WMo2Ta3B6 (C2, No. 5) | PET-OMat-S (machine-learned potential) | transverse speed of sound in a polycrystal 3.893 km/s | elastic Debye temperature 579.5 K
PbMn3 (P63/mmc, No. 194) | HSE06 | transverse speed of sound in a polycrystal 1.970 km/s | elastic Debye temperature 241.1 K
Cu3Ag (Pmmm, No. 47) | GGA-PBEsol | transverse speed of sound in a polycrystal 2.095 km/s | elastic Debye temperature 300.9 K
ordered Rb0.5Na0.5GeH3 (Pm, No. 6) | GGA-PBEsol | transverse speed of sound in a polycrystal 1.589 km/s | elastic Debye temperature 207.3 K
AgNa2P (Cmcm, No. 63) | GGA-PBEsol | transverse speed of sound in a polycrystal 2.231 km/s | elastic Debye temperature 267.3 K
Cu8PtNi (P4/m, No. 83) | PET-OMat-S (machine-learned potential) | transverse speed of sound in a polycrystal 2.252 km/s | elastic Debye temperature 328.2 K
Ga4Ni3CoGe4 (I-42m, No. 121) | PET-OMat-S (machine-learned potential) | transverse speed of sound in a polycrystal 2.519 km/s | elastic Debye temperature 341.1 K
Al2AgLiTeSe3 (Cm, No. 8) | PET-OMat-S (machine-learned potential) | transverse speed of sound in a polycrystal 2.043 km/s | elastic Debye temperature 230.3 K
Cd3Zn2MgSe3Te3 (Cm, No. 8) | PET-MAD-S 1.6 (machine-learned potential) | transverse speed of sound in a polycrystal 1.827 km/s | elastic Debye temperature 197.5 K
GaB2As2Sb (P3m1) | GGA-PBEsol | transverse speed of sound in a polycrystal 3.519 km/s | elastic Debye temperature 442.5 K
SrCaAl4O8 (Pm) | rigid-ion Morse (force field) | transverse speed of sound in a polycrystal 4.168 km/s | elastic Debye temperature 630.3 K
NiCo3Rh2Ti2 (Fmmm, No. 69) | MACE-MPA-0 (machine-learned potential) | transverse speed of sound in a polycrystal 3.277 km/s | elastic Debye temperature 466.3 K
AlGa2AsSe2S (Cm, No. 8) | PBE0-1/3 | transverse speed of sound in a polycrystal 2.558 km/s | elastic Debye temperature 292.4 K
InLu3C6N12 (R3, No. 146) | HSE06 | transverse speed of sound in a polycrystal 2.547 km/s | elastic Debye temperature 344.6 K
ordered CdSn0.5Si0.5As2 (I-4, No. 82) | PET-OMAD-S (machine-learned potential) | transverse speed of sound in a polycrystal 2.187 km/s | elastic Debye temperature 246.3 K
AlCuAu2 (Cmmm, No. 65) | GGA-PBEsol (remark: doubtful: it relaxed to a cell whose proportions differ from the given one's by over 8%) | transverse speed of sound in a polycrystal 1.524 km/s | elastic Debye temperature 208.6 K
ordered Zn0.8Cd0.2S0.4Te0.6 (Cm, No. 8) | GGA-PBEsol | transverse speed of sound in a polycrystal 2.122 km/s | elastic Debye temperature 240.8 K
Sc4AsP2Bi (P2/m, No. 10) | GGA-PBEsol | transverse speed of sound in a polycrystal 3.022 km/s | elastic Debye temperature 366.6 K
SrBaH3Cl (C2/m, No. 12) | GGA-PBEsol | transverse speed of sound in a polycrystal 2.320 km/s | elastic Debye temperature 293.4 K
ordered Mg0.5Hg0.5Te (P-4m2, No. 115) | GGA-PBEsol | transverse speed of sound in a polycrystal 1.459 km/s | elastic Debye temperature 150.8 K
Mn2Co4In3Ga3 (I4/mmm) | SevenNet-l3i5 (machine-learned potential) | transverse speed of sound in a polycrystal 1.524 km/s | elastic Debye temperature 210.4 K
Co2Sr3O6 (I4/mmm, No. 139) | GGA-PBEsol | transverse speed of sound in a polycrystal 3.491 km/s | elastic Debye temperature 495.4 K
Fe2CoMn2Ni (P4mm) | GGA-PBEsol (remark: doubtful) | transverse speed of sound in a polycrystal 3.891 km/s | elastic Debye temperature 590.2 K
SrCdO2 (Pnma) | GGA-PBEsol | transverse speed of sound in a polycrystal 2.729 km/s | elastic Debye temperature 369.3 K